Computed values

At the PBEsol level, Pb$_2$ZrNbO$_6$ (space group R3m, #160) shows a lowest optical-branch frequency at the BZ center (negative for an imaginary mode) of -78.03 cm^-1.
According to HSE06+D3, ordered LuSBr$_{0.5}$I$_{0.5}$ (space group Pmm2, #25) has a lowest optical-branch frequency at the BZ center (negative for an imaginary mode) of 42.85 cm^-1.